DFT (r2SCAN) predicts that FePt5 (space group Cmmm) has a net magnetic moment μ of 0.87 Bohr magnetons per atom.
hybrid DFT (HSE06) gives MnSnF₆ (manganese tin fluoride) (space group Fm3̄m) a calculated minimum direct energy gap of 3.94 eV and a calculated Eg (with SOC) of 3.94 eV.